Simulation summary

compound & symmetry & case & functional & remark & computed band gap [eV] \\
\hline
Ge2S3Se & P3m1 & on the lattice of Sn2S3Se & DFT-LDA & doubtful: the gap is so narrow that the bands may be crossed or inverted & 0.02 \\
AlIn$_{2}$O$_{6}$Sc & R3 & -3% axial strain in the [0001] direction & PW91 & - & 2.65 \\